Simulation summary

Within DFT-PBEsol, the (11-20) surface of Ta3WC3 (R3m) (6.1 Å film) is found to have an electron work function of 4.2 eV.
The neutral point defect Scᵢ in monoclinic Sc₃Cu₆Ga₅ (C2/m) (28-atom supercell, referenced to the pure elements) was studied in MACE-MPA-0 (machine-learned potential), where its defect formation enthalpy ΔH_f equals 0.9 eV.